When Al3B2P3As2 (#160) (under biaxial strain of -0.75% in the (0001) plane) is calculated with MACE-MPA-0 (machine-learned potential), the E_strain is 1.277 meV per atom and the avg. in-plane stress (+ = tension) is -1.504 GPa. We ran DFT-LDA on Pb5Se4Te (C2/m) (+1.5% uniaxial strain along [001], other dimensions held) and found that its E_strain is 1.567 meV per atom and its axial stress under uniaxial loading (tensile positive) is 1.191 GPa. When KNa2POS3 (#8) (under biaxial strain of +1.5% in the (001) plane) is calculated with MACE-MPA-0 (machine-learned potential), the E_strain is 0.872 meV per atom and the avg. in-plane stress (+ = tension) is 0.394 GPa. When orthorhombic SnSe (#62) (shear strain of +4.5% between the [010] and [100] directions) is calculated with r²SCAN+rVV10, the E_strain is 2.925 meV per atom and the shear stress σs is 0.759 GPa. We ran r²SCAN on ScNiAs (#216) (-1.5% equibiaxial strain in (001), other strain components zero) and found that its E_strain is 7.551 meV per atom and its avg. in-plane stress (+ = tension) is -4.870 GPa. We ran DFT-LDA on SrClBr (R-3m) (-0.5% biaxial strain in the (11-20) plane) and found that its E_strain is 0.276 meV per atom and its avg. in-plane stress (+ = tension) is -0.270 GPa. When Co3NiSi8 (#221) (+4.5% equibiaxial strain in (110), other strain components zero) is calculated with PET-OMAD-S (machine-learned potential), the E_strain is 56.05 meV per atom and the avg. in-plane stress (+ = tension) is 14.08 GPa. We ran SevenNet-0 (machine-learned potential) on MgBe2ZnS4 (#111) (+2% equibiaxial strain in (001), other strain components zero) and found that its E_strain is 7.100 meV per atom and its avg. in-plane stress (+ = tension) is 3.089 GPa.